First-principles data

Task: estimate the r2SCAN+rVV10 result for MgH10As4O16 (P-1).
Answer: mean Bader basin volume (Mg) 4.7 Å³, mean Bader basin volume (H) 1.5 Å³, mean Bader basin volume (As) 7.7 Å³ and mean Bader basin volume (O) 16.6 Å³

Task: estimate the r²SCAN result for Ru4Al3P (Pmmm).
Answer: resistivity times mean free path along worst axis 14.4 ×10⁻¹⁶ Ω m²

Q: What does HSE06 give for CeMgTeO6 (P-31c)?
A: The computed band gap is 3.32 eV.

Task: estimate the r²SCAN result for SrCoOSe (P63mc).
Answer: electron effective mass 5.30 m_e

Task: estimate the r2SCAN shifted to the HSE06 gap result for La2ZnSnO6 (R-3).
Answer: refractive index at 589 nm (across c) 2.11 and refractive index at 589 nm (along c) 2.03

Task: estimate the r²SCAN result for MgIn4Sn (P-6m2).
Answer: colour CIELAB (L*) 96, colour CIELAB (a*) 0.00, colour CIELAB (b*) 0.00 and colour CIELAB (C*) 0.00

Task: estimate the r²SCAN result for Sc4Ru5In (P4/mmm).
Answer: elastic constant (C11) 259 GPa, elastic constant (C12) 107 GPa, elastic constant (C13) 105 GPa, elastic constant (C33) 263 GPa, elastic constant (C44) 58.8 GPa and elastic constant (C66) 66.5 GPa

Q: What does r²SCAN give for LaYIrGa (Amm2)?
A: The computed band gap with spin-orbit coupling is 0.00 eV.

Q: What does HSE06 give for K2NiVSe4 (Fddd)?
A: The computed band gap is 1.57 eV.

Task: estimate the r2SCAN+U+rVV10 shifted to the HSE06 gap result for Tl2PbMnCl6 (P-1).
Answer: refractive index at 589 nm (at 31° from a) 2.05, refractive index at 589 nm (at 9° from b) 2.06 and refractive index at 589 nm (at 57° from c) 2.10

Q: What does r²SCAN give for Sc4OsCl4 (C2/c)?
A: The elastic constant (C46) is -1.9 GPa.

Task: estimate the r²SCAN result for Ti2Ta3Nb2 (C2/m).
Answer: bulk modulus 166 GPa

Task: estimate the r²SCAN result for MnNiPd2 (P4/mmm).
Answer: reflectance (450 nm) 61 %, reflectance (550 nm) 57 %, reflectance (633 nm) 53 % and reflectance (650 nm) 52 %

Task: estimate the r2SCAN with spin–orbit coupling result for ScCoSn (P4/nmm).
Answer: orbital moments (spins along c, Co) 0.059 μB and orbital moments (spins along [1 −1 0], Co) 0.063 μB

Q: What does r2SCAN+rVV10 give for Ca11AlBi9 (Iba2)?
A: The electrons per atom (filled shells, Al 3p) is 2.1, the electrons per atom (filled shells, Bi 6s) is 1.8, the band centre from the valence band top (filled shells, Bi 6s) is -10.42 eV, the electrons per atom (filled shells, Bi 6p) is 4.6 and the band centre from the valence band top (filled shells, Bi 6p) is -1.84 eV.

Task: estimate the r²SCAN result for Mo3Mn (Cmmm).
Answer: nearest neighbours (Mo–Mn) 2.67 Å and nearest neighbours (Mo–Mo) 2.70 Å

Q: What does r²SCAN give for Zr6CoAu2 (P-62m)?
A: The shear modulus is 27.0 GPa, the Young's modulus is 75.4 GPa, the Poisson ratio is 0.40, the density is 9.13 g/cm³, the hydrostatic bulk modulus is 123 GPa and the universal anisotropy index is 0.16.

Task: estimate the r²SCAN result for Mg3HfPt4 (Pmma).
Answer: unscreened plasma energy of free electrons 4.77 eV, least unscreened plasma energy over polarisations 4.13 eV, lowest plasmon 14.57 eV, plasmonic quality −ε1/ε2 at 633 nm 0.41, sunlight absorbed by an opaque piece 35 % and daylight through a 10 nm film 24 %

Q: What does HSE06 give for orthorhombic molybdenum hexafluoride?
A: The computed least direct gap is 5.85 eV and the computed band gap with spin-orbit coupling is 5.83 eV.

Q: What does r²SCAN give for Hf2GeAs (R-3m)?
A: The mean Bader charge (Hf) is 1.70 e, the mean Bader charge (Ge) is -1.74 e and the mean Bader charge (As) is -1.65 e.

Q: What does r²SCAN give for La8NiGa2 (C2/m)?
A: The reflectance (450 nm) is 63 %, the reflectance (550 nm) is 64 %, the reflectance (633 nm) is 64 % and the reflectance (650 nm) is 64 %.

Q: What does r²SCAN give for Pd6In2B (P4/mmm)?
A: The formation energy is -0.47 eV/atom.

Q: What does r²SCAN give for Cs2BaNpO5 (Immm)?
A: The magnetic moment is 0.00 μB/atom.

Task: estimate the r2SCAN+rVV10 result for MnOSe (Pnma).
Answer: electron mass within layers 0.68 m_e, electron density of states mass 1.9 m_e, effective density of conduction states at 300 K 6.6e+19 per cm³, distance to the next conduction band of its spin 0.03 eV, hole mass 0.54 m_e and hole mass within layers 0.36 m_e